Calculated properties

At the r2SCAN level, Ga at the Cu(111)/TiN(111) coincidence interface with Ti-terminated TiN (most energetically favourable site, 1 impurity atom per 0.66 nm², cell matching 4:3, misorientation 30°, strain on TiN -2.4%/-2.4%) (remark: an idealized interface, with no sites tried inside the TiN) shows a shortest Ga-Cu distance from the solute of 2.41 Å, a shortest Ga-Ti distance from the solute of 2.77 Å, a Bader charge of the Ga solute of -0.23 e and a Voronoi volume of the Ga solute of 12.5 Å³.